We ran rev-vdW-DF2 on the decomposition of the NO adsorbate to N and O adatoms on mixed Al/Ru-terminated RuAl(110) and found that its N-O distance in the transition state (breaking bond) is 1.65 Å, its magnitude of the transition state's imaginary frequency (rigid slab) is 396 cm-1, its net Bader charge on the adsorbate in the transition state is -1.48 e and its zero-point correction to the forward barrier is -0.07 eV.